First-principles data

Ga3Al2PAs4 (space group P1), neutral Al vacancy (next to 4 As), 30-atom cell | hybrid DFT (HSE06) (remark: doubtful: the moment doesn't fit the electron count, so bands are partly filled on this k-mesh) | theoretical max. energy gap near E$_F$: 1.396 eV | theoretical electronic gap between occupied and empty levels: 0.000 eV | total magnetic moment per cell: 0.750 μ_B | largest local magnetic moment (spin contribution): 0.161 μ_B